1. MgO: MgO with 1 B and 2 H added, and 1 Mg removed, in charge state +1, structure 260bcf: r2SCAN meta-GGA E − E_start -3.69 eV